DFT results

HSE06 gives Si<sub>As</sub> in Hf<sub>4</sub>C<sub>2</sub>AsS (space group P-6m2) (sublattice concentration 1/4) an average DOS within approximately ±0.4 eV of the Fermi level of 0.274 states/eV per atom.

PBEsol gives S substituting for Cl in a sheet of WO2Cl2 (25% S) (remark: doubtful) an IP of 7.09 eV.

HISS gives an ultrathin sheet of Ta<sub>2</sub>W<sub>2</sub>O<sub>11</sub> (space group R-3m) (layer number N = 1) a computed band gap of 5.22 eV.

HSE06 gives YZrN2 (space group R-3m) (remark: doubtful: it includes the strain energy of another functional's geometry) a formation energy per atom of -1.87 eV per atom.